First-principles data

Q: What does ωB97M-V/SMD//B3LYP-D4 give for the aqueous cleavage of the Ti-N bond of Ti(NH2)3-NHTi(NH2)3 (a cluster model of a nitrogen-rich nitride of Ti) by acid hydrolysis with H3O⁺ (3 further explicit waters, etchant at 1 mol/L, hydrolysis) (remark: this method missed its lab check; the change with temperature is unreliable; the metal has fewer neighbors than in many solids, so may react far more easily than its film; the metal may hold too few waters; ωB97M-V's barriers on metals are below measured ones; forms with a further bridge, which can be much lower, were left out)?
A: The free energy of activation ΔG_act (80 °C, max. rise from reactants or any prior minimum) is 50.7 kJ mol⁻¹, the common logarithm of the transition-state theory (TST) rate per bond per second in 1 molar etchant at 80 °C is 5.4, the free energy of activation ΔG_act (160 °C, max. rise from reactants or any prior minimum) is 51.2 kJ mol⁻¹ and the common logarithm of the transition-state theory (TST) rate per bond per second in 1 molar etchant at 160 °C is 6.8.

Q: What does ωB97M-V/SMD//B3LYP-D4 give for HF attack on an InCl2(H2O)-NH2 cluster representing InN with In–N bond rupture in aqueous medium (1 M etchant, 3 more waters treated explicitly, bond from the metal to the incoming group forms first) (remark: this method missed its lab check; the change with temperature is unreliable; the metal has fewer neighbors than in many solids, so may react far more easily than its film; the metal may hold too few waters; ωB97M-V's barriers on metals are below measured ones)?
A: The free energy of activation ΔG_act (80 °C, max. rise from reactants or any prior minimum) is 61.2 kJ mol⁻¹ and the common logarithm of the transition-state theory (TST) rate per bond per second in 1 molar etchant at 80 °C is 3.8.

Q: What does ωB97M-V/SMD//B3LYP-D4 give for the aqueous cleavage of the Si-O bond of Si-OH at a corner of the cage Si4O6, whose other corners bear H (a cluster model of SiO2) by H3PO4 (extra explicit waters: 3, etchant: 1 M, mechanism: associative) (remark: this method missed its lab check; the change with temperature is unreliable)?
A: The free energy of activation ΔG_act (80 °C, max. rise from reactants or any prior minimum) is 64.4 kJ mol⁻¹, the common logarithm of the transition-state theory (TST) rate per bond per second in 1 molar etchant at 80 °C is 3.3, the free energy of activation ΔG_act (160 °C, max. rise from reactants or any prior minimum) is 81.5 kJ mol⁻¹ and the common logarithm of the transition-state theory (TST) rate per bond per second in 1 molar etchant at 160 °C is 3.1.

Q: What does ωB97M-V/SMD//B3LYP-D4 give for H3PO4 attack on a Si(NH2)3-N(CH3)SiH3 cluster representing SiCN with Si–N bond rupture in aqueous medium (extra explicit waters: 3, etchant: 1 M, mechanism: associative) (remark: this method missed its lab check; the change with temperature is unreliable; probably overstates the barrier, as another protonated group would leave first; ωB97M-V's Si-N barriers are far below those from measured etch rates)?
A: The free energy of activation ΔG_act (80 °C, max. rise from reactants or any prior minimum) is 51.4 kJ mol⁻¹, the common logarithm of the transition-state theory (TST) rate per bond per second in 1 molar etchant at 80 °C is 5.3, the free energy of activation ΔG_act (160 °C, max. rise from reactants or any prior minimum) is 53.2 kJ mol⁻¹ and the common logarithm of the transition-state theory (TST) rate per bond per second in 1 molar etchant at 160 °C is 6.5.

Task: estimate the ωB97M-V/SMD//B3LYP-D4 result for Si–O bond cleavage in Si(OH)2F-OSi(OH)3 (a cluster model of SiO2) by F⁻ in aqueous solution (extra explicit waters: 3, etchant: 1 M, mechanism: associative) (remark: this method missed its lab check; the change with temperature is unreliable).
Answer: free energy of activation ΔG_act (80 °C, max. rise from reactants or any prior minimum) 65.7 kJ mol⁻¹ and common logarithm of the transition-state theory (TST) rate per bond per second in 1 molar etchant at 80 °C 3.1

Q: What does ωB97M-V/SMD//B3LYP-D4 give for the aqueous cleavage of the Si-O bond of SiF3-OSi(NH2)3 (a cluster model of silicon oxynitride) by HF2⁻ (3 further explicit waters, etchant at 1 mol/L, associative path) (remark: this method missed its lab check; the change with temperature is unreliable)?
A: The free energy of activation ΔG_act (80 °C, max. rise from reactants or any prior minimum) is 58.3 kJ mol⁻¹ and the common logarithm of the transition-state theory (TST) rate per bond per second in 1 molar etchant at 80 °C is 4.3.

Q: What does ωB97M-V/SMD//B3LYP-D4 give for Sn(OH)3–OSn(OH)3 + H2O (aqueous Sn–O cleavage assisted by NH3, SnO2 cluster model) (reactants plus 3 explicit H2O, etchant conc. 1 M, hydrolysis route) (remark: this method missed its lab check; the change with temperature is unreliable; the metal has fewer neighbors than in many solids, so may react far more easily than its film; the metal may hold too few waters; ωB97M-V's barriers on metals are below measured ones; forms with a further bridge, which can be much lower, were left out)?
A: The free energy of activation ΔG_act (80 °C, max. rise from reactants or any prior minimum) is 41.9 kJ mol⁻¹ and the common logarithm of the transition-state theory (TST) rate per bond per second in 1 molar etchant at 80 °C is 6.7.

Task: estimate the ωB97M-V/SMD//B3LYP-D4 result for the aqueous cleavage of the Ge-Si bond of Ge(SiH3)F2-SiH3 (a cluster model of SiGe) by OH⁻ (3 further explicit waters, etchant at 1 mol/L, associative path) (remark: this method missed its lab check; the change with temperature is unreliable; ωB97M-V's barriers for Ge and SiGe are far above those from measured etch rates).
Answer: free energy of activation ΔG_act (80 °C, max. rise from reactants or any prior minimum) 118.6 kJ mol⁻¹ and common logarithm of the transition-state theory (TST) rate per bond per second in 1 molar etchant at 80 °C -4.7

Task: estimate the ωB97M-V/SMD//B3LYP-D4 result for the Si–N bond-breaking reaction between H2F3⁻ and a cluster mimicking silicon nitride (SiF3-NHSiH3) under aqueous conditions (extra explicit waters: 3, etchant: 1 M, mechanism: associative) (remark: this method missed its lab check; the change with temperature is unreliable; ωB97M-V's Si-N barriers are far below those from measured etch rates).
Answer: free energy of activation ΔG_act (80 °C, max. rise from reactants or any prior minimum) 38.0 kJ mol⁻¹ and common logarithm of the transition-state theory (TST) rate per bond per second in 1 molar etchant at 80 °C 7.2

Task: estimate the ωB97M-V/SMD//B3LYP-D4 result for the aqueous cleavage of the Ge-H bond of GeH(GeH3)2-H (a cluster model of germanium) by water (helped by ethylenediamine) (extra explicit waters: 3, etchant: 1 M, mechanism: associative) (remark: this method missed its lab check; the change with temperature is unreliable; rough, as its top isn't a saddle; ωB97M-V's barriers for Ge and SiGe are far above those from measured etch rates).
Answer: free energy of activation ΔG_act (80 °C, max. rise from reactants or any prior minimum) 157.8 kJ mol⁻¹ and common logarithm of the transition-state theory (TST) rate per bond per second in 1 molar etchant at 80 °C -10.5

Task: estimate the ωB97M-V/SMD//B3LYP-D4 result for the aqueous oxidation of the Si-H bond of SiH(SiH3)2-H (a cluster model of silicon) by HO2⁻ (3 further explicit waters, etchant at 1 mol/L, multistep oxidation) (remark: this method missed its lab check; the change with temperature is unreliable; probably too high, as this functional overestimates saddles with a long O-O bond).
Answer: free energy of activation ΔG_act (80 °C, max. rise from reactants or any prior minimum) 94.7 kJ mol⁻¹ and common logarithm of the transition-state theory (TST) rate per bond per second in 1 molar etchant at 80 °C -1.1

Q: What does ωB97M-V/SMD//B3LYP-D4 give for Si–Si bond cleavage by water in the Si cluster model Si(SiH3)2(OH)-SiH3 in the aqueous phase (in neat water with 2 additional explicit waters, direct route without adduct formation) (remark: this method missed its lab check; the change with temperature is unreliable)?
A: The free energy of activation ΔG_act (80 °C, max. rise from reactants or any prior minimum) is 129.5 kJ mol⁻¹, the per-bond log10 TST rate (rate in s⁻¹) in water alone at T = 80 °C is -6.3, the free energy of activation ΔG_act (160 °C, max. rise from reactants or any prior minimum) is 144.3 kJ mol⁻¹ and the per-bond log10 TST rate (rate in s⁻¹) in water alone at T = 160 °C is -4.4.

Q: What does ωB97M-V/SMD//B3LYP-D4 give for the Si-Si bond-breaking attack of HF2⁻(aq) on the Si(SiH3)2(OH)-SiH3 cluster model of silicon (1 further explicit water, etchant at 1 mol/L, associative path) (remark: this method missed its lab check; the change with temperature is unreliable; rough, as its top isn't a saddle; with so few waters the separated reactants lie too high, so the etchant seems too reactive)?
A: The free energy of activation ΔG_act (80 °C, max. rise from reactants or any prior minimum) is 83.3 kJ mol⁻¹ and the common logarithm of the transition-state theory (TST) rate per bond per second in 1 molar etchant at 80 °C is 0.5.

Task: estimate the ωB97M-V/SMD//B3LYP-D4 result for OH⁻-mediated Ga–O bond scission in the Ga2O3 model cluster Ga(OH)F(H2O)-OGa(OH)2(H2O) in water (reactants plus 3 explicit H2O, etchant conc. 1 M, hydrolysis route) (remark: this method missed its lab check; the change with temperature is unreliable; the metal has fewer neighbors than in many solids, so may react far more easily than its film; the metal may hold too few waters; ωB97M-V's barriers on metals are below measured ones; forms with a further bridge, which can be much lower, were left out).
Answer: free energy of activation ΔG_act (80 °C, max. rise from reactants or any prior minimum) 23.6 kJ mol⁻¹ and common logarithm of the transition-state theory (TST) rate per bond per second in 1 molar etchant at 80 °C 9.4

Task: estimate the ωB97M-V/SMD//B3LYP-D4 result for the H3PO4-promoted hydrolytic cleavage of the Si(OH)2-NH bond (Si–N) in cyclic Si(OH)2NH(SiH2NH)2 (a cluster model for silicon nitride) in water (extra explicit waters: 3, etchant: 1 M, mechanism: associative) (remark: this method missed its lab check; the change with temperature is unreliable; ωB97M-V's Si-N barriers are far below those from measured etch rates).
Answer: free energy of activation ΔG_act (80 °C, max. rise from reactants or any prior minimum) 51.0 kJ mol⁻¹, common logarithm of the transition-state theory (TST) rate per bond per second in 1 molar etchant at 80 °C 5.3, free energy of activation ΔG_act (160 °C, max. rise from reactants or any prior minimum) 66.8 kJ mol⁻¹ and common logarithm of the transition-state theory (TST) rate per bond per second in 1 molar etchant at 160 °C 4.9

Q: What does ωB97M-V/SMD//B3LYP-D4 give for the HF-induced splitting of the Si–N bond in a water-solvated silicon nitride cluster (SiH(OH)2-NHSiH3) (extra explicit waters: 3, etchant: 1 M, mechanism: associative) (remark: this method missed its lab check; the change with temperature is unreliable; ωB97M-V's Si-N barriers are far below those from measured etch rates)?
A: The free energy of activation ΔG_act (80 °C, max. rise from reactants or any prior minimum) is 57.9 kJ mol⁻¹ and the common logarithm of the transition-state theory (TST) rate per bond per second in 1 molar etchant at 80 °C is 4.3.

Q: What does ωB97M-V/SMD//B3LYP-D4 give for the aqueous oxidation of the Si-H bond of SiH(SiH3)2-H (a cluster model of silicon) by H2O2 with F⁻ (3 further explicit waters, etchant at 1 mol/L, its parts already together, multistep oxidation) (remark: this method missed its lab check; the change with temperature is unreliable)?
A: The free energy of activation ΔG_act (80 °C, max. rise from reactants or any prior minimum) is 133.3 kJ mol⁻¹ and the decadic logarithm of the Eyring–Polanyi rate per bond in s⁻¹ at 80 °C with the pre-formed etchant complex at 1 mol dm⁻³ is -6.9.

Q: What does ωB97M-V/SMD//B3LYP-D4 give for Nb–N bond scission by H3PO4(aq) in the NbO(OH)2-NHNbO(OH)2 cluster model of an oxidized Nb nitride surface (1 M etchant, 3 more waters treated explicitly, bond from the metal to the incoming group forms first) (remark: this method missed its lab check; the change with temperature is unreliable; another path, with a much lower barrier, may be taken instead; the metal has fewer neighbors than in many solids, so may react far more easily than its film; the metal may hold too few waters; ωB97M-V's barriers on metals are below measured ones; forms with a further bridge, which can be much lower, were left out)?
A: The free energy of activation ΔG_act (80 °C, max. rise from reactants or any prior minimum) is 18.7 kJ mol⁻¹, the common logarithm of the transition-state theory (TST) rate per bond per second in 1 molar etchant at 80 °C is 10.1, the free energy of activation ΔG_act (160 °C, max. rise from reactants or any prior minimum) is 19.2 kJ mol⁻¹ and the common logarithm of the transition-state theory (TST) rate per bond per second in 1 molar etchant at 160 °C is 10.6.

Task: estimate the ωB97M-V/SMD//B3LYP-D4 result for the wet-etch step in which F⁻(aq) cleaves the Si-Si bond of SiH(GeH3)2-SiH3 (cluster model of SiGe) (extra explicit waters: 3, etchant: 1 M, mechanism: associative) (remark: this method missed its lab check; the change with temperature is unreliable).
Answer: free energy of activation ΔG_act (80 °C, max. rise from reactants or any prior minimum) 122.4 kJ mol⁻¹ and common logarithm of the transition-state theory (TST) rate per bond per second in 1 molar etchant at 80 °C -5.2

Task: estimate the ωB97M-V/SMD//B3LYP-D4 result for HCl attack on a Si(OSiH3)F2-OSiH3 cluster representing SiO2 with Si–O bond rupture in aqueous medium (extra explicit H2O: 3, etchant: 1 mol/L, preassociated, mechanism: associative) (remark: this method missed its lab check; the change with temperature is unreliable).
Answer: free energy of activation ΔG_act (80 °C, max. rise from reactants or any prior minimum) 99.6 kJ mol⁻¹ and decadic logarithm of the Eyring–Polanyi rate per bond in s⁻¹ at 80 °C with the pre-formed etchant complex at 1 mol dm⁻³ -1.9

Task: estimate the ωB97M-V/SMD//B3LYP-D4 result for the attack of aqueous HF on Si(SiH3)(SnH3)(OH)–H (molecular model of SiGeSn) with Si–H bond rupture (extra explicit waters: 3, etchant: 1 M, mechanism: associative) (remark: this method missed its lab check; the change with temperature is unreliable).
Answer: free energy of activation ΔG_act (80 °C, max. rise from reactants or any prior minimum) 77.3 kJ mol⁻¹ and common logarithm of the transition-state theory (TST) rate per bond per second in 1 molar etchant at 80 °C 1.4

Task: estimate the ωB97M-V/SMD//B3LYP-D4 result for the aqueous cleavage of the Al-N bond of Al(OH)2(H2O)-NHAl(OH)2(H2O) (a cluster model of AlN) by acid hydrolysis with H3O⁺ (3 further explicit waters, etchant at 1 mol/L, hydrolysis) (remark: this method missed its lab check; the change with temperature is unreliable; the metal has fewer neighbors than in many solids, so may react far more easily than its film; the metal may hold too few waters; ωB97M-V's barriers on metals are below measured ones; forms with a further bridge, which can be much lower, were left out).
Answer: free energy of activation ΔG_act (80 °C, max. rise from reactants or any prior minimum) 61.6 kJ mol⁻¹, common logarithm of the transition-state theory (TST) rate per bond per second in 1 molar etchant at 80 °C 3.8, free energy of activation ΔG_act (160 °C, max. rise from reactants or any prior minimum) 63.4 kJ mol⁻¹ and common logarithm of the transition-state theory (TST) rate per bond per second in 1 molar etchant at 160 °C 5.3

Task: estimate the ωB97M-V/SMD//B3LYP-D4 result for the aqueous cleavage of the Si-N bond of Si(OH)-NH at a corner of the cage Si4(NH)6, whose other corners bear H (a cluster model of silicon nitride) by HF2⁻ (3 further explicit waters, etchant at 1 mol/L, direct path with no adduct) (remark: this method missed its lab check; the change with temperature is unreliable; ωB97M-V's Si-N barriers are far below those from measured etch rates).
Answer: free energy of activation ΔG_act (80 °C, max. rise from reactants or any prior minimum) 48.4 kJ mol⁻¹ and common logarithm of the transition-state theory (TST) rate per bond per second in 1 molar etchant at 80 °C 5.7

Task: estimate the ωB97M-V/SMD//B3LYP-D4 result for the aqueous cleavage of the Si-C bond of Si(OH)3-CH2SiH3 (a cluster model of SiC or SiCO) by water (no further explicit waters, etchant at 1 mol/L, direct path with no adduct) (remark: this method missed its lab check; the change with temperature is unreliable).
Answer: free energy of activation ΔG_act (80 °C, max. rise from reactants or any prior minimum) 211.9 kJ mol⁻¹, per-bond log10 TST rate (rate in s⁻¹) in water alone at T = 80 °C -18.5, free energy of activation ΔG_act (160 °C, max. rise from reactants or any prior minimum) 220.5 kJ mol⁻¹ and per-bond log10 TST rate (rate in s⁻¹) in water alone at T = 160 °C -13.6

Q: What does ωB97M-V/SMD//B3LYP-D4 give for Sc–N bond cleavage in Sc(OH)2(H2O)-NHSc(OH)2(H2O) (a cluster model of ScN) by F⁻ in aqueous solution (1 M etchant, 3 more waters treated explicitly, bond from the metal to the incoming group forms first) (remark: this method missed its lab check; the change with temperature is unreliable; the metal has fewer neighbors than in many solids, so may react far more easily than its film; the metal may hold too few waters; ωB97M-V's barriers on metals are below measured ones; forms with a further bridge, which can be much lower, were left out)?
A: The free energy of activation ΔG_act (80 °C, max. rise from reactants or any prior minimum) is 47.9 kJ mol⁻¹ and the common logarithm of the transition-state theory (TST) rate per bond per second in 1 molar etchant at 80 °C is 5.8.

Q: What does ωB97M-V/SMD//B3LYP-D4 give for OH⁻-mediated Si–O bond scission in the SiO2 model cluster SiF3-OSiF3 in water (extra explicit waters: 3, etchant: 1 M, mechanism: associative) (remark: this method missed its lab check; the change with temperature is unreliable)?
A: The free energy of activation ΔG_act (80 °C, max. rise from reactants or any prior minimum) is 49.3 kJ mol⁻¹ and the common logarithm of the transition-state theory (TST) rate per bond per second in 1 molar etchant at 80 °C is 5.6.

Task: estimate the ωB97M-V/SMD//B3LYP-D4 result for Ga–As bond scission in Ga(OH)2(H2O)-AsH2, a molecular model of GaAs, via acidic hydrolysis with H3O⁺ in water (reactants plus 2 explicit H2O, etchant conc. 1 M, hydrolysis route) (remark: this method missed its lab check; the change with temperature is unreliable; the metal has fewer neighbors than in many solids, so may react far more easily than its film; the metal may hold too few waters; ωB97M-V's barriers on metals are below measured ones).
Answer: free energy of activation ΔG_act (80 °C, max. rise from reactants or any prior minimum) 73.1 kJ mol⁻¹, common logarithm of the transition-state theory (TST) rate per bond per second in 1 molar etchant at 80 °C 2.1, free energy of activation ΔG_act (160 °C, max. rise from reactants or any prior minimum) 76.8 kJ mol⁻¹ and common logarithm of the transition-state theory (TST) rate per bond per second in 1 molar etchant at 160 °C 3.7

Q: What does ωB97M-V/SMD//B3LYP-D4 give for the aqueous oxidation of the Si-Ge bond of SiH2F-GeH3 (a cluster model of SiGe) by peracetic acid (3 further explicit waters, etchant at 1 mol/L, multistep oxidation) (remark: this method missed its lab check; the change with temperature is unreliable; ωB97M-V's barriers for Ge and SiGe are far above those from measured etch rates)?
A: The free energy of activation ΔG_act (80 °C, max. rise from reactants or any prior minimum) is 83.3 kJ mol⁻¹ and the common logarithm of the transition-state theory (TST) rate per bond per second in 1 molar etchant at 80 °C is 0.6.

Q: What does ωB97M-V/SMD//B3LYP-D4 give for the aqueous cleavage of the Si-O bond of Si(NH2)2(OH)-OSiH3 (a cluster model of silicon oxynitride) by acid hydrolysis with H3O⁺ (3 further explicit waters, etchant at 1 mol/L, associative path) (remark: this method missed its lab check; the change with temperature is unreliable; probably overstates the barrier, as another protonated group would leave first)?
A: The free energy of activation ΔG_act (80 °C, max. rise from reactants or any prior minimum) is 58.7 kJ mol⁻¹, the common logarithm of the transition-state theory (TST) rate per bond per second in 1 molar etchant at 80 °C is 4.2, the free energy of activation ΔG_act (160 °C, max. rise from reactants or any prior minimum) is 62.3 kJ mol⁻¹ and the common logarithm of the transition-state theory (TST) rate per bond per second in 1 molar etchant at 160 °C is 5.4.

Task: estimate the ωB97M-V/SMD//B3LYP-D4 result for the aqueous cleavage of the Si-O bond of Si-OH at a corner of the cube Si8O12, whose other corners bear H (a cluster model of SiO2) by HF (extra explicit waters: 3, etchant: 1 M, mechanism: associative) (remark: this method missed its lab check; the change with temperature is unreliable).
Answer: free energy of activation ΔG_act (80 °C, max. rise from reactants or any prior minimum) 55.0 kJ mol⁻¹ and common logarithm of the transition-state theory (TST) rate per bond per second in 1 molar etchant at 80 °C 4.7

Task: estimate the ωB97M-V/SMD//B3LYP-D4 result for Si(SiH3)(SnH3)(OH)-H + OH⁻ (aqueous Si-H cleavage, SiGeSn cluster model) (extra explicit waters: 3, etchant: 1 M, mechanism: associative) (remark: this method missed its lab check; the change with temperature is unreliable).
Answer: free energy of activation ΔG_act (80 °C, max. rise from reactants or any prior minimum) 57.0 kJ mol⁻¹ and common logarithm of the transition-state theory (TST) rate per bond per second in 1 molar etchant at 80 °C 4.4

Q: What does ωB97M-V/SMD//B3LYP-D4 give for the aqueous-phase peracetic acid oxidation of the Ge-Si bond in a Ge(GeH3)(SiH3)(OH)-SiH3 cluster representing SiGe (1 M etchant, +3 explicit H2O, multi-step oxidation) (remark: this method missed its lab check; the change with temperature is unreliable; ωB97M-V's barriers for Ge and SiGe are far above those from measured etch rates)?
A: The free energy of activation ΔG_act (80 °C, max. rise from reactants or any prior minimum) is 95.5 kJ mol⁻¹ and the common logarithm of the transition-state theory (TST) rate per bond per second in 1 molar etchant at 80 °C is -1.3.